{"formula": "GaN", "case": "complex formed by a gallium vacancy and oxygen incorporated on the nitrogen sublattice, charge 0, spin 1, about Cs symmetry, nucleus: Ga with 4 N at 1.88 to 1.99 Å, 4.68 Å from the atom with the most spin", "xc": "PBEsol on HSE06 geometries", "remark": "the ground state is unsure", "CQ(⁶⁹Ga) [MHz]": -20.4, "spin density integrated over the atom's Voronoi cell [electrons]": 0.003}